Mg4S5O3 (space group R3) by HSE03 => theoretical energy gap 2.97 eV
KCaClBr2 (space group Cmcm) by DFT-r2SCAN => mean atomic volume 30.7 Å³ per atom
Nb3Mo5 (space group Amm2) by DFT-PBEsol => mean atomic volume 16.1 Å³ per atom
VIrPd (space group P63/mmc) by DFT-HSE06 => elastic stiffness constant C33 541.9 GPa, elastic stiffness constant C44 63.44 GPa, Poisson's ratio (Voigt–Reuss–Hill average) 0.373, speed of sound (longitudinal, polycrystalline) 5.195 km/s, shear sound speed (polycrystalline) 2.334 km/s, elastic-constant Debye temperature TD 326.2 K
BaSrIrNiO6 (space group F-43m) by rMGGAC => conduction-band effective mass 3.20 mₑ
NiPd3Si8 (space group Pm-3m) by DFT-r2SCAN => mean atomic volume 15.3 Å³ per atom
BaFe2O6 (space group P-31m) by DFT-HSE06 (remark: not the ground state) => mh* (harmonic average over directions) 0.874 mₑ, isotropic shear modulus μ (Hill approximation) 46.47 GPa, isotropic Young's modulus in the Voigt–Reuss–Hill (VRH) scheme 121.5 GPa, elastic stiffness constant C11 203.5 GPa, elastic stiffness constant C12 77.68 GPa, elastic stiffness constant C13 63.18 GPa
Sr2P2O7 (space group C2/m) by HSE06+BSE => binding energy E_bind of the lowest momentum-direct exciton 0.962 eV, energy of the first bright exciton 6.035 eV, 589 nm refractive index with excitonic contributions included 1.701